Calculated properties

Formula  Space group  lab value  Method  Remark  Result
BaTaO2N  Pmma  -  DFT-PBE  -  volume 14.1 Å3/atom
Pr2CuGaO6  P21/c  -  DFT-HSE06  -  volume 11.6 Å3/atom
Co2(AsO4)(OH)  Cc  -  r²SCAN+U  -  net spin moment 0.00 μ_B/atom
AgCu(NO2)2  C2/m  -  DFT-HSE06  -  calculated smallest direct band-gap energy E_g,dir 2.31 eV
CeRuOs  Imma  -  DFT-r2SCAN  -  calculated bandgap energy 0.00 eV
RhRuO4  I41md  -  DFT-r2SCAN  -  net spin moment 0.00 μ_B/atom
CaMgRhH6  F-43m  -  DFT-r2SCAN  -  ΔH_f -0.44 eV per atom
BaFeSiH6  P-6m2  -  DFT-r2SCAN  -  net spin moment 0.00 μ_B/atom
KMnCl3  Pm-3m  KMnCl3 (orthorhombic, Pnma): ordered moment = 3.78 μB (for Mn, 1.4 K)  r²SCAN+U  -  largest local moment 4.45 μ_B; μ_0M 0.00 T; energy by which FM order is favored over the best competing order -44 meV per magnetic atom
InAlTeO6  P312  -  DFT-r2SCAN  -  net spin moment 0.00 μ_B/atom
InGeTe  R-3m  -  r²SCAN+rVV10  -  volumetric mass density 5.61 g/cm³; energy relative to competing phases 38 meV/atom; crystal binding energy relative to isolated atoms 3.32 eV per atom; electronic DOS g(E_F) 0.013 per eV per atom
LiMnCoSb  F-43m  -  DFT-PBE  -  ΔH_f -0.15 eV per atom
Sr4Mn3O9  Immm  -  r²SCAN+U  the magnetic order is undecided  net spin moment 0.00 μ_B/atom
ZrNiGa  P63/mmc  -  DFT-r2SCAN  -  net spin moment 0.08 μ_B/atom
LiSbO3  C2/m  -  DFT-HSE06  -  ΔH_f -1.66 eV per atom
Sr2Mn4GeP3  C2/m  -  DFT-r2SCAN  -  largest local moment 3.65 μ_B; μ_0M 0.00 T; modulus of the electron spin polarization P(E_F) 0.0 %